When the (100) face of Zn₄Rh₂Y (P4₂/mnm, tetragonal) (3.7 Å slab) is calculated with HSE06, the density of states N(E) averaged over approximately EF ± 0.2 eV is 0.292 states/eV per atom.
We ran HSE06 on the (110) face of ZnCo₂Si (P4/mmm, tetragonal) (3.8 Å slab) and found that its density of states N(E) averaged over approximately EF ± 0.2 eV is 0.505 states/eV per atom.
We ran HSE06 on the (100) face of Ga₂Ti₂Y (I4/mmm, tetragonal) (6.0 Å slab) (remark: doubtful: the cells may be in different spin or electronic states, so their differences needn't come from the stated change) and found that its density of states N(E) averaged over approximately EF ± 0.2 eV is 0.471 states/eV per atom, its spin polarisation of the electronic states near the Fermi level is -10.45 % and its largest single-site spin moment (m_max) is 1.615 Bohr magnetons.
We ran r²SCAN-L on the (010) face of RhCoAs₂ (P2₁/m, monoclinic) (5.3 Å slab) (remark: doubtful) and found that its density of states N(E) averaged over approximately EF ± 0.2 eV is 0.688 states/eV per atom.
We ran HSE12 on the (11-20) surface of Mg2PtAl (P63/mmc) (10.9 Å film) and found that its density of states N(E) averaged over approximately EF ± 0.2 eV is 0.303 states/eV per atom.
When the (010) surface of In2BiTe (Cmcm) (8.9 Å film) is calculated with HSE06 (remark: doubtful), the density of states N(E) averaged over approximately EF ± 0.2 eV is 0.323 states/eV per atom.
When the (10-10) surface of Sc2BiSe (R-3m) (6.9 Å film) is calculated with vdW-DF3-opt1, the density of states N(E) averaged over approximately EF ± 0.2 eV is 0.756 states/eV per atom.
When the (001) face of Zr₅S₂ (C2/c, monoclinic) (9.6 Å slab) is calculated with PBEsol, the density of states N(E) averaged over approximately EF ± 0.2 eV is 0.969 states/eV per atom.
We ran PBEsol on the (100) face of AlGaZn₂Ca (Imm2, orthorhombic) (10.2 Å slab) (remark: doubtful) and found that its density of states N(E) averaged over approximately EF ± 0.2 eV is 0.407 states/eV per atom.
When GaMgSrGe₂ (I4̄m2, tetragonal) is calculated with r²SCAN-L, the density of states N(E) averaged over approximately EF ± 0.2 eV is 0.325 states/eV per atom.
When the (001) face of SnLaMg (I4/mmm, tetragonal) (8.2 Å slab) is calculated with r2SCAN, the density of states N(E) averaged over approximately EF ± 0.2 eV is 0.184 states/eV per atom.
We ran r2SCAN on Ni₅Ge (C2/m, monoclinic) and found that its density of states N(E) averaged over approximately EF ± 0.2 eV is 0.922 states/eV per atom, its spin polarisation of the electronic states near the Fermi level is -53.94 % and its largest single-site spin moment (m_max) is 0.489 Bohr magnetons.
We ran PBEsol on the (101̄0) face of IrV₃Zr₂ (P6₃/mmc, hexagonal) (4.4 Å slab) and found that its density of states N(E) averaged over approximately EF ± 0.2 eV is 1.669 states/eV per atom.
When a film with its surfaces parallel to the (101̄0) planes of AlZr₆As₂ (~13 Å thick, indexed on the ordered crystal's axes) is calculated with LDA, the density of states N(E) averaged over approximately EF ± 0.2 eV is 0.999 states/eV per atom.
When a film with its surfaces parallel to the (101̄0) planes of CdO (approximately 13 Å thick, with Te on the outermost O sites) is calculated with PBEsol, the density of states N(E) averaged over approximately EF ± 0.2 eV is 0.114 states/eV per atom.
We ran optB86b-vdW on the (100) face of PtMg₂SrGe (I4mm, tetragonal) (4.4 Å slab) (remark: doubtful) and found that its density of states N(E) averaged over approximately EF ± 0.2 eV is 0.513 states/eV per atom.